Simulation summary

| crystal | space group | case | theory | remark | result | measured |
|---|---|---|---|---|---|---|
| orthorhombic Cr2 O4 Ti1 | Fddd, No. 70 | neutral O self-interstitial (O_{i}), relative to the pure elements, supercell of 28 atoms | LDA | doubtful: it includes the strain energy of another functional's geometry | formation energy -3.29 eV | - |
| InGa4As4Sb | Cm | (010) surface, 8.2 Å film | r2SCAN+SOC | doubtful: it includes the strain energy of another functional's geometry | surface energy 0.61 J/m2 | - |
| cubic Eu1 In1 Pt4 | F-43m, No. 216 | substitutional K impurity at the Eu site (KEu), 1 in every 4 substituted | r2SCAN | - | density of states within about 0.4 eV of the Fermi level 1.177 states/eV per atom; spin polarisation near the Fermi level 68.81 %; net spin moment of the cell 19.94 μB; largest spin moment on one atom 6.362 μB | - |
| tetragonal Pb2 S1 Se1(110) surface | I4_1/amd, No. 141 | film thickness 10.6 Å | TASK | - | electron affinity 3.39 eV | - |
| Bi8SeS5Te6 | Pm | - | PET-MAD-S 1.6+D3(BJ) (machine-learned potential) | - | bulk modulus 25 GPa | - |
| monoclinic Br6 K2 Os1(110) surface | C2/m, No. 12 | film thickness 11.7 Å | mBEEF | doubtful: it includes the strain energy of another functional's geometry | surface energy 0.08 J/m2 | - |
| rhombohedral Hf2 Rh4 Sc1 Zn1(10-10) surface | R-3m, No. 166 | film thickness 3.9 Å | HSE12s | doubtful: it includes the strain energy of another functional's geometry | surface energy 2.03 J/m2 | - |
| rutile-type SiO2(100) surface | - | film thickness 8.4 Å | LDA | - | ionization potential 8.91 eV | SiO2 (amorphous): ionisation energy = 9.4 eV |